Computed values

Calculations on NaTmS$_{2}$ [R-3m, No. 166] with DFT (r2SCAN) yield an average Na Bader charge of 0.87 e, an average Tm Bader charge of 1.98 e and an average S Bader charge of -1.42 e.
With DFT (r2SCAN), we obtain for Pd$_{3}$Se [Cmcm, No. 63] a product of resistivity and electron mean free path along the least favourable axis of 40.2 ×10⁻¹⁶ Ω m².